Simulation summary

Calculations on N2 Nb1 Ta1(100) surface [#44] (t_film = 10.1 Å) with PET-OMAD-S (machine-learned potential) yield a surface energy of 3.27 J/m2.

Calculations on the (10-10) surface of TiNbAlC [P-3m1] (5.3 Å film) with GGA-PBE (remark: doubtful: it includes the strain energy of another functional's geometry) yield a surface energy of 2.53 J/m2.

With PET-OMat-S (machine-learned potential), we obtain for the (10-10) surface of MoAl5 [P6322] (4.2 Å film) a surface energy of 1.83 J/m2.

With PET-OMAD-S (machine-learned potential), we obtain for the (100) surface of WMo [Cmmm] (7.9 Å film) a surface energy of 3.98 J/m2.

Experiment gives TiO2 (rutile, P42/mnm) a mean surface energy of 2.2 J/m² (surface enthalpy). With GGA-PBEsol, we obtain for the (001) surface of TiO2-II [Pbcn] (4.9 Å film) a surface energy of 1.04 J/m2.

Calculations on Hf1 Si2 Zr1(100) surface [#11] (t_film = 5.3 Å) with r²SCAN (remark: doubtful: it includes the strain energy of another functional's geometry) yield a surface energy of 1.84 J/m2.

Calculations on the (001) surface of Sc2AlN3 [Immm] (4.6 Å film) with vdW-DF2 yield a surface energy of 2.96 J/m2.

Calculations on the (110) surface of chalcopyrite CuGaSe2 [I-42d] (8.0 Å film) with CHGNet 0.3.0 (machine-learned potential) yield a surface energy of 0.23 J/m2.

Calculations on Ga2 Ge2 Sc1 Zr1(010) surface [#38] (t_film = 3.9 Å) with r2SCAN+SOC (remark: doubtful: it includes the strain energy of another functional's geometry) yield a surface energy of 1.21 J/m2.

With PET-OMat-S (machine-learned potential), we obtain for Co1 Mn1 Ni2(110) surface [#47] (t_film = 6.2 Å) a surface energy of 1.96 J/m2.

Calculations on the (11-20) surface of CdInAlO4 [R3m] (8.4 Å film) with PW91 (remark: doubtful: it includes the strain energy of another functional's geometry) yield a surface energy of 0.90 J/m2.

With GGA-PBEsol, we obtain for the (10-10) surface of CoNiSi4 [R-3m] (4.4 Å film) a surface energy of 1.97 J/m2.